DFT results

Formula; Symmetry; System; Functional; Remark; Result
HfAuZn₂; F4̄3m; -; HSE12; -; "mean density of states in a window of roughly ±0.2 eV centred on EF 0.272 states/eV per atom; Fermi-surface average of vF 8.734 10⁵ m/s"
V₂Se; P4/nmm; using the V₂Te cell parameters; r2SCAN+D3(BJ); -; mean density of states in a window of roughly ±0.2 eV centred on EF 0.836 states/eV per atom
MoAu₂; Fd3̄m; -; MS2; -; mean density of states in a window of roughly ±0.2 eV centred on EF 1.112 states/eV per atom
Hf₂WSn₃; R3̄m; -; r2SCAN meta-GGA; -; mean density of states in a window of roughly ±0.2 eV centred on EF 0.872 states/eV per atom
MoVS4; P-6m2; -; r2SCAN+rVV10; -; "mean density of states in a window of roughly ±0.2 eV centred on EF 0.155 states/eV per atom; electron spin polarization in an energy window around EF -70.09 %; max. atomic spin moment ms 0.953 Bohr magnetons"
NiRh₂; Immm; using the IrRh₂ cell parameters; MS2; -; "mean density of states in a window of roughly ±0.2 eV centred on EF 1.327 states/eV per atom; Fermi-surface average of vF 2.610 10⁵ m/s; electron spin polarization in an energy window around EF 6.44 %; max. atomic spin moment ms 1.002 Bohr magnetons"
MgYAuGa; F4̄3m; -; HSE06 hybrid DFT; doubtful; "mean density of states in a window of roughly ±0.2 eV centred on EF 0.304 states/eV per atom; Fermi-surface average of vF 8.885 10⁵ m/s"
W₂RuPt; P4/mmm; -; DFT (PBEsol); -; "mean density of states in a window of roughly ±0.2 eV centred on EF 0.508 states/eV per atom; Fermi-surface average of vF 6.143 10⁵ m/s; polycrystalline shear modulus in the Voigt-Reuss-Hill approximation 183.5 GPa; Hill-averaged Young's modulus 465.7 GPa; C11 479.6 GPa; C12 300.3 GPa"
Ca₂ScS₃; P3̄m1; using the Ca₂YS₃ cell parameters; r2SCAN meta-GGA; -; mean density of states in a window of roughly ±0.2 eV centred on EF 0.335 states/eV per atom
WC-type molybdenum mononitride; P6̄m2; shear strain of +1.5% between the [11̄00] and [112̄0] directions; HSE06 hybrid DFT; -; "mean density of states in a window of roughly ±0.2 eV centred on EF 0.440 states/eV per atom; Fermi-surface average of vF 7.759 10⁵ m/s; energy difference ΔE with respect to the unstrained lattice 1.690 meV per atom; τ 3.681 GPa"
AuAl; Pm3̄m; -; DFT-LDA; -; "mean density of states in a window of roughly ±0.2 eV centred on EF 0.356 states/eV per atom; Fermi-surface average of vF 10.28 10⁵ m/s"
HfTi₂GaB; P4/mmm; -; DFT (PBEsol); -; "mean density of states in a window of roughly ±0.2 eV centred on EF 0.622 states/eV per atom; polycrystalline shear modulus in the Voigt-Reuss-Hill approximation 97.84 GPa; Hill-averaged Young's modulus 236.9 GPa; C11 318.0 GPa; C12 49.25 GPa; C13 39.22 GPa"
Mg₂La₂Cu₂Si₃Ge; C2; -; HSE06 hybrid DFT; -; mean density of states in a window of roughly ±0.2 eV centred on EF 0.304 states/eV per atom
MnNi₇; Fm3̄m; -; r2SCAN+rVV10; -; "mean density of states in a window of roughly ±0.2 eV centred on EF 0.889 states/eV per atom; electron spin polarization in an energy window around EF -69.07 %; max. atomic spin moment ms 3.556 Bohr magnetons"
Pt7Ag; Fm-3m; -; AM05; doubtful; mean density of states in a window of roughly ±0.2 eV centred on EF 1.304 states/eV per atom
In₄NP₂Sb; P4̄m2; -; TPSS; -; mean density of states in a window of roughly ±0.2 eV centred on EF 0.114 states/eV per atom